Calculated properties

## SiH3CH3 adsorbed on Ru/Si-terminated CsCl-type RuSi(110) precovered with 8.2 CH3 per nm², A = 0.97 nm²
r2SCAN+rVV10//rev-vdW-DF2 results
remark: the same calculation in rev-vdW-DF2 missed its lab check on clean surfaces; the surface itself rearranges; the layer rearranges into a higher form than its reference, and a lower one may exist
energy of adsorption (negative = exothermic): -0.32 eV

## AlMeCl2 adsorbed on bare monoclinic HfO2(-111), molecular adsorption, coverage 0.76 nm⁻²
RPBE-D3//r2SCAN+rVV10 results
remark: not checked against measurements; counts from the monomer, though the vapour can be largely dimers
adsorption energy, defined as E(adsorbate/surface) − E(surface) − E(free adsorbate): -2.76 eV

## Ta(NMe2)5 adsorbed on Si(111), with one Cl on each top Si atom, molecular adsorption, coverage 0.87 nm⁻²
r2SCAN+rVV10 results
remark: not checked against measurements; the gap nearly closes, so it's sensitive to the cell and method
adsorption energy, defined as E(adsorbate/surface) − E(surface) − E(free adsorbate): -0.62 eV

## N2 adsorbed on fluorinated bixbyite Y2O3(111) with 3.1 bridging F per nm², molecular adsorption, coverage 0.52 nm⁻²
RPBE-D3//r2SCAN+rVV10 results
remark: not checked against measurements
adsorption energy, defined as E(adsorbate/surface) − E(surface) − E(free adsorbate): -0.24 eV

## C2H6/Rh(100) adsorption system
r2SCAN+rVV10//rev-vdW-DF2 results
remark: the same calculation in rev-vdW-DF2 missed its lab check
energy of adsorption (negative = exothermic): -0.42 eV
formation energy relative to CH4(g) and H2(g): 0.38 eV

## Zr(NEtMe)4 adsorbed on bare rutile TiO2(110), molecular adsorption, coverage 0.65 nm⁻²
HSE06-D3//r2SCAN+rVV10 results
remark: not checked against measurements; partly dissociated, with a bond stretched by over 18%; depends on the slab's thickness; at best metastable, as a reacted form is lower in r2SCAN+rVV10; a bond of the surface opens
adsorption energy, defined as E(adsorbate/surface) − E(surface) − E(free adsorbate): -2.06 eV

## CH2CHCCH–TiSi2(131) adsorption system (Strukturbericht C54 substrate, Si/Ti termination, Miller indices in the a < b < c setting)
r2SCAN+rVV10//rev-vdW-DF2 results
remark: the same calculation in rev-vdW-DF2 missed its lab check
energy of adsorption (negative = exothermic): -3.74 eV
formation energy relative to CH4(g) and H2(g): 3.89 eV

## I-precovered Mo(110) (6.2 I per nm²) with adsorbed NH3, A = 1.12 nm²
RPBE//rev-vdW-DF2 results
remark: the same calculation in rev-vdW-DF2 missed its lab check on clean surfaces
energy of adsorption (negative = exothermic): -0.20 eV
ΔE_ads relative to the clean surface (positive = weaker adsorption): 0.47 eV